First-principles data

According to r2SCAN with HSE06's shift, melt-quenched amorphous Se-Te-As (13 at.% Te and 5 at.% As, balance Se) (remark: a learned potential made the glass) has an index of refraction at 1550 nm of 3.007.

According to r2SCAN with HSE06's shift, amorphous Ge32S50Te18 (remark: a learned potential made the glass) has an index of refraction at 1550 nm of 2.516.

According to r2SCAN with HSE06's shift, melt-quenched amorphous HfLuON (22.7 at.% Hf, 18.6 at.% Lu, 29.3 at.% O and 29.3 at.% N) (remark: a learned potential made the glass) has a calculated Tauc gap of 3.03 eV and an index of refraction at 633 nm of 2.405.

According to DFT-r2SCAN, a-Zr-B-Co (19 at.% B and 8 at.% Co, balance Zr) (remark: a learned potential made the glass) has a mass density of 6.462 g/cm^3, an average atomic coordination of 11.8, a mean bond length ⟨d⟩ of 2.976 angstrom and a formation energy per atom of -0.127 eV/atom.